Computed values

formula; symmetry; case; functional; remark; result
methylated amorphous SiO2 (a model of SiOCH), with 2.8 Si-CH3 and 1.4 OH per nm²; -; reaction O-H* + MoOCl4 → O-MoOCl3* + HCl, 1.45 nm² cell, gas at 10 Pa; transition-state theory on ωB97M-V//r2SCAN+rVV10; "r2SCAN+rVV10 missed its lab check on sticking probabilities; one patch of a glass that a learned potential made; the slab may have a lower form"; "base-10 logarithm of the per-site net rate in s⁻¹ at 150 °C, assuming no competing reactions 0.0; base-10 logarithm of the per-site net rate in s⁻¹ at 250 °C, assuming no competing reactions -0.2; base-10 logarithm of the per-site net rate in s⁻¹ at 350 °C, assuming no competing reactions -0.3; base-10 logarithm of the per-site net rate in s⁻¹ at 450 °C, assuming no competing reactions -0.3"
*BH3 → *BH2 + *H over Ru(10-11); -; -; harmonic transition-state theory on optB88-vdW//rev-vdW-DF2; the same calculation in rev-vdW-DF2 missed its lab check on barriers; "log10 of the forward rate coefficient in s⁻¹ at 200 °C 11.9; log10 of the forward rate coefficient in s⁻¹ at 300 °C 12.2; log10 of the forward rate coefficient in s⁻¹ at 400 °C 12.5; log10(k_rev/s⁻¹) at 300 °C, per site at unit coverages 8.7; log10 of the reactive sticking coefficient at 300 °C 0.0"
InGaZnO4 in the amorphous state; -; "O atom (bonded to 1 In, 1 Ga and 1 Zn; 3.47 Å from the defect) at an O vacancy holding one H (charge -1; as H on metal; the missing O was bonded to 3 In and 1 Ga; nearest metals Ga at 2.0 Å, Ga at 2.2 Å, In at 2.3 Å, In at 2.3 Å and In at 2.9 Å)"; DFT-r2SCAN; "not checked against measurements; a learned potential made the glass; metals trap two of the electrons, and in HSE06 such forms are almost never as stable as charge +1; includes a lasting rearrangement of the glass; without the cell's charged background, about 0.2 eV higher per unit of positive charge; with the core hole its sign may differ"; "ΔEB(O 1s, initial state) with respect to the pristine-film O average -0.69 eV; O 1s binding energy shift without final-state effects, relative to the same atom in the absence of the defect 0.33 eV"
diamond cubic Si; Fd-3m; Sb on Si's site next to a vacancy of Si, charge -2, spin 1/2, about D3d symmetry; PBEsol on HSE06 geometries; "probably depends on the cell's size; sensitive to the k-mesh"; "net spin magnetization summed over all Sb sites 0.06 electrons; net spin magnetization summed over all Si sites 0.94 electrons"
slab model of the orthorhombic Pca21 HfO2 (101) surface (free-standing, 8 cation layers); -; polar axis c, in-plane lattice relaxed, with areas as cut, with 1 × (OH⁻ added on the positive face and H⁺ added on the negative face) per 36 Å² cell; r2SCAN+rVV10; not checked against measurements; "ECoN in cation layer 1 (numbered from the positive face of the polarization) 5.3; ECoN in cation layer 2 (numbered from the positive face of the polarization) 7.0; ECoN in cation layer 3 (numbered from the positive face of the polarization) 6.9; ECoN in cation layer 4 (numbered from the positive face of the polarization) 6.7; ECoN in cation layer 5 (numbered from the positive face of the polarization) 6.8; ECoN in cation layer 6 (numbered from the positive face of the polarization) 6.8"
*BH2F → *BHF + *H over Mo(321); -; -; harmonic transition-state theory on optB88-vdW//rev-vdW-DF2; the same calculation in rev-vdW-DF2 missed its lab check on barriers; "log10 of the forward rate coefficient in s⁻¹ at 200 °C 12.2; log10 of the forward rate coefficient in s⁻¹ at 300 °C 12.4; log10 of the forward rate coefficient in s⁻¹ at 400 °C 12.5; log10(k_rev/s⁻¹) at 300 °C, per site at unit coverages 7.4; log10 of the reactive sticking coefficient at 300 °C 0.0"